Crystal	Case	Method	Result
isolated He⁰–Os⁰ atom pair	lowest state found, positive when the dipole vector (− to +) points toward Os	scalar-relativistic r2SCAN	dipole moment (0.35 Å apart) 0.55 D; dipole moment (0.4 Å apart) 0.68 D; dipole moment (0.45 Å apart) 0.80 D; dipole moment (0.5 Å apart) 0.91 D; dipole moment (0.6 Å apart) 1.08 D; dipole moment (0.7 Å apart) 1.15 D
isolated Mn⁰–Cu⁰ atom pair	lowest state found, positive when the dipole vector (− to +) points toward Cu	scalar-relativistic r2SCAN	dipole moment (2 Å apart) -0.99 D; dipole moment (2.2 Å apart) -1.27 D
gaseous SnF4(NH3)	-	PBE0-D3(BJ)	dipole moment 6.66 D; HOMO energy -10.73 eV; calculated HOMO-LUMO gap 8.61 eV; zero-point energy 123.9 kJ/mol; standard entropy at 298 K 383 J/(mol K); harmonic wavenumber of the strongest infrared band 665 cm-1
gaseous Mo(NtBu)2(OiPr)2	-	PBE0-D3(BJ)	dipole moment 1.85 D; HOMO energy -6.44 eV; calculated HOMO-LUMO gap 5.76 eV; zero-point energy 1180.2 kJ/mol; standard entropy at 298 K 716 J/(mol K); harmonic wavenumber of the strongest infrared band 1017 cm-1